Simulation summary

Mg3SiO4F2 (space group Pnma); r2SCAN; formation energy from the elements: -3.32 eV per atom
L12 ScGa3 (space group #221); r2SCAN; formation energy from the elements: -0.51 eV per atom
Cs2PdH6 (cesium palladium hydride) (space group #225); r2SCAN; formation energy from the elements: -0.29 eV per atom
ordered Sr0.75Ca0.25TiO3 (space group #5); r2SCAN; formation energy from the elements: -3.46 eV per atom